crystal	space group	system	functional	remark	result
AgAu6	P4/mmm, tetragonal	-	EAM (force field)	without LO-TO splitting	highest-frequency Γ mode without LO–TO splitting 153 cm⁻¹
Ga3AlNSb3	Pmm2	-	PET-MAD-S 1.6 (machine-learned potential)	without LO-TO splitting	highest-frequency Γ mode without LO–TO splitting 388 cm⁻¹
YRbO2	R-3m, rhombohedral	-	DFT (PBEsol)	-	volume per atom 16.7 Å^3/atom
Al3CuP2Se2	P-4m2, tetragonal	lattice parameters set to CuGa3P2Se2 values	B3LYP	-	calculated Eg 2.54 eV
Z phase (CrNbN)	-	+3% shear, axes [100] and [001]	DFT (PBEsol)	-	lowest optical phonon frequency at Γ (imaginary shown as negative) 138.6 cm⁻¹
CdInGaTe4	I-4	-	DFT (r2SCAN)	-	lowest optical phonon frequency at Γ (imaginary shown as negative) 48.55 cm⁻¹
A15 SnTa3	-	-1% uniaxial deformation along [111]	r2SCAN-L	-	D(E) averaged from about 0.2 eV below to about 0.2 eV above EF 1.150 states/eV per atom
Al2Pd	Fm-3m, cubic	-	PET-MAD-S 1.6 (machine-learned potential)	-	lowest optical phonon frequency at Γ (imaginary shown as negative) 233.1 cm⁻¹
ThCdAg2Te4	P2/m, monoclinic	-	r2SCAN+SOC	doubtful: it includes the strain energy of another functional's geometry	formation enthalpy -0.60 eV per atom
CdPtSn2O6	Cmmm	-1.5% uniaxial strain along [001]	TM	-	calculated Eg 0.00 eV
NaHS	P21/m, monoclinic	-	DFT (r2SCAN)	-	calculated direct band gap 3.962 eV
VWC	P-3m1, trigonal	-	r2SCAN+SOC	-	formation enthalpy -0.35 eV per atom
Co6Ti4ScLu	I4/mmm, tetragonal	pressurized to 7.5 GPa	DFT (r2SCAN)	without LO-TO splitting	highest-frequency Γ mode without LO–TO splitting 338 cm⁻¹
LaIrIn3	I4mm	-	N12	-	volume per atom 23.9 Å^3/atom
CuCoLaCa	Amm2, orthorhombic	-	hybrid DFT (HSE06)	doubtful	Fermi velocity averaged over the Fermi surface 3.886 10⁵ m/s
Cu2AgSbTe4	I-42m, tetragonal	-	M11-L	doubtful: so small a gap may close between the k-points	calculated Eg 0.04 eV